Calculated properties

A Zn atom (bonded to 4 O; 2.46 Å from the defect) at interstitial H (charge +1; as a hydroxyl; nearest metals Zn at 2.3 Å, Zn at 2.5 Å, In at 2.5 Å, In at 2.6 Å and In at 2.8 Å) in amorphous form of InGaZnO₄ was studied in LAK on r2SCAN geometries (remark: such values missed their lab check; a learned potential made the glass), where its electric quadrupole interaction constant C_Q(⁶⁷Zn) equals -22.8 MHz.